Computed values

## NbRhO4 (space group P2/c, no. 13), (0 0 1) face, thickness t = 10.2 Å
r2SCAN meta-GGA results
surface energy: 1.6 J m-2

## Sr4Zn2AlSi5 (space group P-6m2), Hg substituting for Zn, 1 in 6
OFR2 results
remark: doubtful: the cells may differ in a second way, such as a distortion that only some of them made, so their differences needn't come from the stated change
density of states N(E) averaged over approximately EF ± 0.4 eV: 0.377 states/eV per atom

## Ga2AgLiS4 (space group I-4, no. 82), lead replacing silver (Pb_{Ag}), substitution level 1/4
SOGGA results
remark: doubtful: it includes the strain energy of another functional's geometry
substitutional energy: 2.0 eV

## Sn4Au3, thin (100)-oriented layer, ~8 Å thick, indexed on the ordered crystal's axes, outermost Sn replaced by Bi
DFT (PBEsol) results
mean NN distance: 2.778 Å
height difference Δz between the highest and lowest atoms: 6.725 Å
substituent–host nearest-neighbor distance in the film: 2.861 Å